[MACE-MPA-0 (machine-learned potential)] trigonal Cd2PdY3 [P-3m1] (remark: without LO-TO splitting): top zone-centre optical mode = 140 cm^-1
[DFT (PBEsol)] tetragonal Al2AsBi [I-42d]: formation energy from the elements = -0.1 eV atom⁻¹
[r2SCAN meta-GGA] hexagonal PbInSb [P6_3mc], biaxially strained by +3% in the (0001) plane: elastic strain energy = 9.910 meV/atom, average in-plane stress (tensile positive) = 1.566 GPa
[HSE06 hybrid DFT] monoclinic Ge7Si5 [Pm]: theoretical energy band gap = 1.0 eV
[DFT (PBEsol)] tetragonal SnCdBeO4 [P-42_1m]: formation energy from the elements = -1.6 eV atom⁻¹
[HSE06 hybrid DFT] MoPdTe4 [Cm] (remark: doubtful: it includes the strain energy of another functional's geometry): formation energy from the elements = -0.2 eV atom⁻¹
[DFT-LDA] monoclinic C2H5F6N2Sb [P2_1/c]: formation energy from the elements = -1.3 eV atom⁻¹
[SevenNet-0 (machine-learned potential)] hexagonal SnNi7 [P-6m2]: formation energy from the elements = -0.1 eV atom⁻¹